compound  functional  remark  result  observed
wurtz-stannite Cu2CdSiSe4 (010)/orthorhombic AgCuS (100) interface  r2SCAN+rVV10 with HSE06 band edges  -  valence band step from AgCuS to Cu2CdSiSe4 -0.46 eV; conduction band step from AgCuS to Cu2CdSiSe4 -0.02 eV  -
delafossite CuCrO2 (1-102)/cubic Si (100) interface  r2SCAN+rVV10 with HSE06 band edges  -  valence band step from Si to CuCrO2 -1.31 eV; conduction band step from Si to CuCrO2 0.84 eV  -
cubic GaP (110)/cubic Si (110) interface  r2SCAN+rVV10  -  valence band step from Si to GaP -0.39 eV  the interface of Si with GaP: valence band offset = 0.8 eV (in size, photoemission)
hexagonal perovskite Ba5Nb4O15 (0001)/cubic MgAl2O4 (111) interface  r2SCAN+rVV10 with HSE06 band edges  -  valence band step from MgAl2O4 to Ba5Nb4O15 -1.30 eV; conduction band step from MgAl2O4 to Ba5Nb4O15 -4.47 eV  -
P-3m1 MgBr2(0001) on I4/mmm Na4OI2(001)  r2SCAN+rVV10 with HSE06 band edges  -  valence band step from Na4OI2 to MgBr2 -2.59 eV; conduction band step from Na4OI2 to MgBr2 -0.85 eV  -
chalcopyrite MgGeAs2 (101)/tetragonal AgInS2 (101) interface, lattice match 2  HSE06  this method missed its lab check  valence band step from AgInS2 to MgGeAs2 0.64 eV; conduction band step from AgInS2 to MgGeAs2 0.71 eV  -
orthorhombic LiB3O5 (210)/orthorhombic ZnGeN2 (010) interface  r2SCAN+rVV10 with HSE06 band edges  -  valence band step from ZnGeN2 to LiB3O5 -1.89 eV; conduction band step from ZnGeN2 to LiB3O5 3.27 eV  -
orthorhombic InGaN2 (010) [wurtzite (10-10)]/SiO2 (001) [P41212] interface  r2SCAN+rVV10 with HSE06 band edges  -  valence band step from SiO2 to InGaN2 2.72 eV; conduction band step from SiO2 to InGaN2 -3.24 eV  -
cubic PtP2 (110)/cubic ScPdSb (110) interface  r2SCAN+rVV10 with HSE06 band edges  -  valence band step from ScPdSb to PtP2 -0.84 eV; conduction band step from ScPdSb to PtP2 0.52 eV  -
cubic PbSe (110)/monoclinic CuNbO3 (110) interface  r2SCAN+rVV10 with HSE06 band edges  -  valence band step from CuNbO3 to PbSe 1.15 eV  -
cubic InSb (110)/cubic Pr2O3 (110) interface  r2SCAN+rVV10 with HSE06 band edges  4f levels left out  valence band step from Pr2O3 to InSb 2.28 eV; conduction band step from Pr2O3 to InSb -2.68 eV  -
I-42d AgInS2(103) on I-42d AgGaS2(103)  r2SCAN+rVV10  not checked against measurements  valence band step from AgGaS2 to AgInS2 0.03 eV; conduction band step from AgGaS2 to AgInS2 -0.76 eV  -